Computed values

hcp Ru asymmetric 70° GB (10 -6 -4 1)/(8 -6 -2 -9) with interstitial C, site ranked 3 of 94 from the most stable by a learned potential, 0.99 solute atoms per nm² | r²SCAN (remark: not checked against measurements) | impurity segregation energy from the most stable site in the ruthenium bulk (negative if the impurity is bound) -1.56 eV